Q: What does rev-vdW-DF2 give for ordered BiSbS<sub>1.5</sub>Te<sub>1.5</sub> (R3m) (+3% biaxial strain in the (001) plane)?
A: The mean electron effective mass is 0.19 electron masses.

Task: estimate the r²SCAN+rVV10 result for TaPtSe<sub>4</sub> (P2/m) (on the lattice of TaPtS4).
Answer: density of states within about 0.2 eV of the Fermi level 0.553 states/eV per atom

Q: What does SevenNet-l3i5 (machine-learned potential) give for AgCuIn4 (I422)?
A: The volume is 21.9 Å³ per atom.

Task: estimate the PBE result for ordered GeS<sub>0.5</sub>Se<sub>0.5</sub> (R-3m).
Answer: shear modulus (Hill average) 46.71 GPa, Young's modulus (Hill average) 111.7 GPa, elastic constant C11 119.5 GPa, elastic constant C12 25.19 GPa, elastic constant C13 38.75 GPa and elastic constant C33 104.8 GPa